DFT results

## In2GaZr5 (#140)
DFT (PBEsol) results
density of states within about 0.4 eV of the Fermi level: 1.074 states/eV per atom

## Mo4Ti2Si5 (#15), neutral V_{Mo} (8-fold site), simulation box of 44 atoms
hybrid DFT (HSE06) results
density of states within about 0.4 eV of the Fermi level: 0.382 states/eV per atom

## LuPd3Au (Cm)
DFT (r2SCAN) results
density of states within about 0.4 eV of the Fermi level: 0.480 states/eV per atom
energy of mixing from LuPd4 and LuAu4 in the I4/m structure: -16.58 meV/atom

## CaMg2Pd9 (P4/mmm), In substituting for Mg, 1 in 4
DFT (r2SCAN) results
density of states within about 0.4 eV of the Fermi level: 0.772 states/eV per atom

## V5Se4 (I4/m), La substituting for V (12-fold site), 1 in 15
r2SCAN-L results
density of states within about 0.4 eV of the Fermi level: 0.880 states/eV per atom

## Ta2RuCN2 (Pm)
LAK results
density of states within about 0.4 eV of the Fermi level: 0.456 states/eV per atom

## SnHfS2Te2 (#164)
LDA (VWN) results
remark: doubtful
density of states within about 0.4 eV of the Fermi level: 0.227 states/eV per atom

## Sn7Ru5 (#107)
DFT (PBEsol) results
remark: doubtful: the average over energy may be far from the value at the Fermi level itself, and can even change the other way
density of states within about 0.4 eV of the Fermi level: 0.700 states/eV per atom

## MoTa7 (#47), W_{Ta} (site 4 of 5), sublattice concentration 1/28
DFT (r2SCAN) results
density of states within about 0.4 eV of the Fermi level: 1.079 states/eV per atom

## SnSi4CGe4 (#119), B_{C}, sublattice concentration 1/5
GFN1-xTB (tight binding) results
density of states within about 0.4 eV of the Fermi level: 0.168 states/eV per atom

## Si5C (#36)
vdW-DF-cx results
density of states within about 0.4 eV of the Fermi level: 0.090 states/eV per atom

## GaSbSe2Te (#156)
r2SCAN+rVV10 results
density of states within about 0.4 eV of the Fermi level: 0.143 states/eV per atom

## V7Ge (#200)
MS-PBEl results
density of states within about 0.4 eV of the Fermi level: 1.018 states/eV per atom

## Ni2Co2TaZr (#44)
WC results
remark: doubtful: the average over energy may be far from the value at the Fermi level itself, and can even change the other way
density of states within about 0.4 eV of the Fermi level: 1.194 states/eV per atom

## PdZrMg (#157), neutral V_{Pd} (9-fold site), simulation box of 27 atoms
HISS results
remark: doubtful: the average over energy may be far from the value at the Fermi level itself, and can even change the other way
density of states within about 0.4 eV of the Fermi level: 0.609 states/eV per atom

## HgNaRb2F6 (#225)
hybrid DFT (HSE06) results
remark: doubtful: the average over energy may be far from the value at the Fermi level itself, and can even change the other way
density of states within about 0.4 eV of the Fermi level: 0.486 states/eV per atom